{"formula": "bare (100) face of TiN vs. amorphous SiO2 with 4.1 OH per nm²", "case": "initial uptake of RuO4 after the inhibitor ethanol (100 Pa; a layer with a one-molecule gap in each cell wherever it stays), partial pressure of the precursor: 10 Pa", "xc": "transition-state theory on r2SCAN+rVV10 (no better than guessing on published processes)", "remark": "this method missed its lab check on sticking probabilities; first steps on ideal surfaces, not a film's selectivity; one patch of a glass that a learned potential made; the limits are for a further step that takes 1 s or no time; the slab has a lower form; this approach missed its lab check on selectivity; uptake on TiN(100) is rough", "lower limit of log10 of the uptake rate on TiN(100) over that on SiO2 at 150 °C": 11.3, "lower limit of log10 of the uptake rate on TiN(100) over that on SiO2 at 250 °C": 10.0, "lower limit of log10 of the uptake rate on TiN(100) over that on SiO2 at 350 °C": 9.1, "upper bound on log10(r_TiN(100)/r_SiO2) at 150 °C": 23.4, "upper bound on log10(r_TiN(100)/r_SiO2) at 250 °C": 22.0, "upper bound on log10(r_TiN(100)/r_SiO2) at 350 °C": 21.1}